Within DFT-PBEsol, Bi replacing Ge (BiGe) in IrNiGe$_2$Si$_2$ (space group R-3m, #166) (1 in 8) is found to have a mean density of states in a window of roughly ±0.4 eV centred on E$_F$ of 0.320 states/eV per atom.